Calculated properties

Formula & Symmetry & Case & Theory & Calculated bandgap energy [eV] \\
\hline
Tl2CdSnTe4 & I-42m, No. 121 & +1.5% uniaxial deformation along [110], cell otherwise fixed & LDA & 0.4 \\